Calculated properties

At the transition-state theory on HSE06-D3(BJ)//r2SCAN+rVV10 level, the reaction N-H* + Ru(tmm)(CO)3 → N-Ru(CO)3(tmm·H)* (Ru(tmm)(CO)3 = tricarbonyl(trimethylenemethane)ruthenium) at a full inhibitor layer of CF3COOH (bound by CF3COOH + NH2* → C2O2F3* + NH3; 3.4 per nm²) on amorphous Si₃N₄ film surface with NH₂ and NH site densities of 4.3 and 4.3 nm⁻², respectively (supercell area 1.16 nm², p_gas = 10 Pa) (remark: not checked against measurements; from a constrained structure, not a true saddle; its edge-sharing tetrahedra may be unusually reactive; one patch of a glass that a learned potential made; the slab has a lower form; the true top may be higher; with estimated vibrations) shows a log10 of the first-order rate constant for reaction of the adsorbed species, in s⁻¹, at 250 °C of -9.1. At the transition-state theory on optB88-vdW//r2SCAN+rVV10 level, the reaction tBuCOOH → O2CtBu* + H* (by O-H scission, opening one of the surface's Si-O bonds; tBuCOOH = pivalic acid) on amorphous SiO₂ with 4.1 OH per 100 Å² of surface (supercell area 1.45 nm², p_gas = 10 Pa) (remark: r2SCAN+rVV10 missed its lab check on sticking probabilities; one patch of a glass that a learned potential made; the slab has a lower form; with estimated vibrations) shows a log10 of the first-order rate constant for reaction of the adsorbed species, in s⁻¹, at 250 °C of -1.4. According to transition-state theory on optB88-vdW//r2SCAN+rVV10, the reaction SiMe2Cl2 → SiMe2Cl* + Cl* (SiMe2Cl2 = dichlorodimethylsilane) on amorphous Al₂O₃ with 7.2 OH per 100 Å² of surface (supercell area 1.11 nm², p_gas = 10 Pa) (remark: r2SCAN+rVV10 missed its lab check on sticking probabilities; a lower path may exist; one patch of a glass that a learned potential made; the slab has a lower form; with estimated vibrations) has a log10 of the first-order rate constant for reaction of the adsorbed species, in s⁻¹, at 250 °C of 1.2.